Calculated properties

Within HISS, an O vacancy in amorphous InGaZnO4 of low density (5.53 g/cm³) (168-atom sample no. 7, Fermi level at the conduction band minimum, against ½O2) (remark: a learned potential made the glass; not checked against measurements; corrected for the glass's own relaxation) is found to have a formation energy at the most stable site (charge 0) of 2.92 eV.